Calculations on AgBGeO4 (I-4) with optB86b-vdW (remark: doubtful) yield a hole mass (harmonic mean over directions) of 3.204 m_e. Calculations on the (010) facet of orthorhombic CaClCs₂I₃ (Immm) (thickness t = 12.1 Å) with r²SCAN yield an ionization energy of 5.81 eV.